Calculated properties

crystal  case  theory  calculated energy gap [eV]  expt.
β-silicon nitride  (0001) biaxial strain, ε = +0.5%  TPSSh  5.4  unstrained Si3N4 (amorphous): band gap 5.0 eV (approximate value)